DFT results

1. InCr2F6 [C2]: r²SCAN+U maximum integrated spin magnetization within an atomic sphere 3.14 μB
2. Bi2NiPdO6 [P21/c]: r²SCAN+U maximum integrated spin magnetization within an atomic sphere 1.65 μB, altermagnetic stabilisation energy, min E_other − min E_AM -10 meV per magnetic atom
3. Tl3Cu2MgF9 [Pmm2]: r²SCAN+U maximum integrated spin magnetization within an atomic sphere 0.83 μB
4. Y5Sc4Pd4 [I4/m]: DFT (r2SCAN) maximum integrated spin magnetization within an atomic sphere 0.13 μB
5. YMnGa6 [P4/mmm]: DFT (r2SCAN) maximum integrated spin magnetization within an atomic sphere 3.20 μB
6. CaRu2O6 [Pnma]: DFT (r2SCAN) maximum integrated spin magnetization within an atomic sphere 1.26 μB, altermagnetic stabilisation energy, min E_other − min E_AM -22 meV per magnetic atom
7. SrMoF5 [C2/c]: r²SCAN+U maximum integrated spin magnetization within an atomic sphere 1.71 μB, mean spin splitting ⟨ΔE_s⟩ of the filled bands (topmost 1 eV) 0.009 eV, average spin splitting in the lowest 1 eV of unoccupied states 0.014 eV, altermagnetic stabilisation energy, min E_other − min E_AM 0.0 meV per magnetic atom
8. β-CuB4O7: DFT (r2SCAN) maximum integrated spin magnetization within an atomic sphere 0.72 μB
9. Sr2Mn2O4Te [Pnma]: DFT (r2SCAN) maximum integrated spin magnetization within an atomic sphere 3.11 μB, altermagnetic stabilisation energy, min E_other − min E_AM -44 meV per magnetic atom
10. Cs2RuO3 [P-62c]: r²SCAN+rVV10 maximum integrated spin magnetization within an atomic sphere 0.87 μB, mean spin splitting ⟨ΔE_s⟩ of the filled bands (topmost 1 eV) 0.000 eV, average spin splitting in the lowest 1 eV of unoccupied states 0.00 eV, altermagnetic stabilisation energy, min E_other − min E_AM 0.1 meV per magnetic atom
11. UOsB4 [Cmmm]: DFT (r2SCAN) maximum integrated spin magnetization within an atomic sphere 1.52 μB
12. Na2Cu5Si4O14 [P-1]: r²SCAN+U maximum integrated spin magnetization within an atomic sphere 0.72 μB
13. RbTlCuCl4 [P21/m]: r²SCAN+U+rVV10 maximum integrated spin magnetization within an atomic sphere 0.59 μB
14. Sr2PtSbO6 [C2/m]: DFT (r2SCAN) maximum integrated spin magnetization within an atomic sphere 0.39 μB
15. breathing pyrochlore LiGaCr4S8: DFT (r2SCAN) maximum integrated spin magnetization within an atomic sphere 2.73 μB, altermagnetic stabilisation energy, min E_other − min E_AM -33 meV per magnetic atom
16. FeS [Cmme]: r²SCAN+rVV10 maximum integrated spin magnetization within an atomic sphere 2.93 μB [lab value: FeS (hexagonal): ordered moment = 4 μB (for Fe, neutron diffraction)]
17. La2CoNi3Sb4 [P-4m2]: DFT (r2SCAN) maximum integrated spin magnetization within an atomic sphere 1.60 μB
18. KIrH2Cl8 [P-1]: r²SCAN+rVV10 maximum integrated spin magnetization within an atomic sphere 0.85 μB
19. ScFe4Ge6 [Fmm2]: DFT (r2SCAN) maximum integrated spin magnetization within an atomic sphere 1.24 μB, altermagnetic stabilisation energy, min E_other − min E_AM -2.0 meV per magnetic atom
20. MnC10O2N8H8 [P-1]: r²SCAN+rVV10 maximum integrated spin magnetization within an atomic sphere 4.11 μB
21. Ti2PdPt [P4/mmm]: DFT (r2SCAN) maximum integrated spin magnetization within an atomic sphere 0.62 μB
22. La2NpPuN6 [P21/c]: DFT (r2SCAN) maximum integrated spin magnetization within an atomic sphere 1.92 μB, mean spin splitting ⟨ΔE_s⟩ of the filled bands (topmost 1 eV) 0.025 eV, average spin splitting in the lowest 1 eV of unoccupied states 0.043 eV, altermagnetic stabilisation energy, min E_other − min E_AM 0.2 meV per magnetic atom
23. PtIrO4 [I41md]: DFT (r2SCAN) maximum integrated spin magnetization within an atomic sphere 0.26 μB, altermagnetic stabilisation energy, min E_other − min E_AM -8.2 meV per magnetic atom
24. CuMg3O4 [Pm-3m]: DFT (r2SCAN) maximum integrated spin magnetization within an atomic sphere 0.39 μB